Formula & Symmetry & System & measured & Functional & Remark & Result \\
\hline
RuCoNiAl6 & P-3m1, trigonal & P-3m1-type order, 0% pairs of dissimilar atoms & - & DFT (PBEsol) & - & volume 15.3 Å³ per atom \\
BiOBr & Pnma, orthorhombic & (001) in-plane biaxial strain of +1.5% & - & DFT (r2SCAN) & - & longest distance from Bi to its first shell of neighbours 2.268 Å; strain normal to the (001) plane -0.848 % \\
FeCl3 & Pm-3m, cubic & under 8 GPa & FeCl3 (R-3) at ambient pressure: density 2.9 g/cm³ (given as specific gravity) & DFT (PBEsol) & - & lattice constant a 4.501 Å; density 2.953 g/cm³; mean distance to the nearest neighbour 2.251 Å; shortest distance from Cl to its first shell of neighbours 2.251 Å; longest distance from Cl to its first shell of neighbours 2.251 Å; change in volume -11.27 % \\
GeF2 & Pnma, orthorhombic & (001) in-plane biaxial strain of +1.5% & - & PBE+D3(BJ) & doubtful & hole mass (harmonic mean over directions) 5.595 m_e \\
BAl3Sb2As2 & Amm2, orthorhombic & - & - & r²SCAN+D3(BJ) & - & bulk modulus 73 GPa \\
Pb2ZrSnO6 & Fm-3m, cubic & - & - & PW91 & doubtful: it includes the strain energy of another functional's geometry & formation energy -1.96 eV per atom \\
Mg2TiSiO6 & R3, rhombohedral & - & - & DFT (PBEsol) & - & volume 9.5 Å³ per atom \\
ZrGe3O8 & Pm, monoclinic & - & - & DFT (PBEsol) & - & mean distance from the Ge site to its 5 nearest neighbours 1.855 Å \\
ZnGeN2 & P-6m2, hexagonal & - & - & DFT-LDA & - & density of states within about 0.2 eV of the Fermi level 0.356 states/eV per atom; elastic constant C11 40.15 GPa; elastic constant C12 550.7 GPa; elastic constant C13 -2.95 GPa; elastic constant C33 105.8 GPa; elastic constant C44 2.25 GPa \\
Cd4Hg2SSe5 & P3m1 & - & - & PET-OMAD-S (machine-learned potential) & without LO-TO splitting & highest zone-center phonon 252 cm⁻¹ \\
RuCoNiGe6 & P3m1, trigonal & - & - & DFT (PBE) & - & density of states within about 0.2 eV of the Fermi level 0.486 states/eV per atom \\
ordered SrI0.25Cl1.75 & Pm, monoclinic & - & - & vdW-DF-cx & - & computed band gap 4.57 eV \\
MoSeTe & P63mc & +0.5% biaxial strain in the (0001) plane & - & PBE+D3(BJ) & - & lowest optical phonon at the zone centre (negative if imaginary) 30.93 cm⁻¹ \\
BaTiO3 & I4/m, tetragonal & - & BaTiO3 (tetragonal, P4mm): band gap 3.3 eV & SCAN & - & computed band gap 2.86 eV \\
h-BN & P63/mmc, hexagonal & under +1.12% shear between [11-20] and [1-100] & - & rev-vdW-DF2 & - & mean distance to the nearest neighbour 1.445 Å; shortest distance from N to its first shell of neighbours 1.445 Å; longest distance from N to its first shell of neighbours 1.453 Å \\
La2FeAlO6 & R-3, rhombohedral & - & - & r²SCANh & not the ground state & computed band gap 3.15 eV \\